First-principles data

TlPtZrLi (#216)
functional: DFT (PBEsol)
lowest Γ-point phonon frequency excluding acoustic modes (imaginary reported as negative): 129.5 1/cm
mean phonon thermal conductivity κ$_{ph}$ at a temperature of 300 K: 5.950 W/(m·K)
isotropic average of the lattice thermal conductivity tensor at 300 K in the absence of isotopic disorder: 6.024 W/(m·K)

In$_{2}$ZnLa$_{3}$ (#123), biaxially strained by +2.25% in the (001) plane
functional: HSE06 hybrid DFT
lowest Γ-point phonon frequency excluding acoustic modes (imaginary reported as negative): 58.45 1/cm

Sr$_{2}$Ca$_{2}$Pb$_{2}$P$_{2}$BiSb (#8)
functional: PET-OMAD-S (machine-learned potential)
lowest Γ-point phonon frequency excluding acoustic modes (imaginary reported as negative): 29.42 1/cm

GaSb3STe5 (R3m)
functional: r2SCAN+rVV10
lowest Γ-point phonon frequency excluding acoustic modes (imaginary reported as negative): 12.66 1/cm

SrLaIr2P2 (P-3m1)
functional: r2SCAN meta-GGA
lowest Γ-point phonon frequency excluding acoustic modes (imaginary reported as negative): 58.73 1/cm

YAg$_{2}$CsCl$_{6}$ (#148)
functional: SevenNet-l3i5 (machine-learned potential)
lowest Γ-point phonon frequency excluding acoustic modes (imaginary reported as negative): 28.74 1/cm

Fe$_{5}$SiAs (#123), biaxially strained by -1% in the (001) plane
functional: DFT (PBEsol)
lowest Γ-point phonon frequency excluding acoustic modes (imaginary reported as negative): 110.3 1/cm

Zn$_{4}$Cd$_{2}$S$_{3}$Se$_{3}$ (#156), biaxially strained by +0.5% in the (10$\bar{1}$0) plane
functional: PET-OMAD-S (machine-learned potential)
lowest Γ-point phonon frequency excluding acoustic modes (imaginary reported as negative): 28.15 1/cm

SnSiAs2 (I-42d)
functional: DFT-LDA
lowest Γ-point phonon frequency excluding acoustic modes (imaginary reported as negative): 38.37 1/cm

monoclinic In2AlGaN3Sb (Cm, #8), on the lattice of In2AlGaN3As
functional: r2SCAN meta-GGA
lowest Γ-point phonon frequency excluding acoustic modes (imaginary reported as negative): 36.71 1/cm

InAuNi$_{2}$ (#123), using the Pd$_{2}$AuIn cell parameters
functional: PET-OMat-S (machine-learned potential)
lowest Γ-point phonon frequency excluding acoustic modes (imaginary reported as negative): 56.24 1/cm

beta-MoB (Cmcm), -0.5% biaxial strain in the (010) plane
functional: r2SCAN meta-GGA
lowest Γ-point phonon frequency excluding acoustic modes (imaginary reported as negative): 202.9 1/cm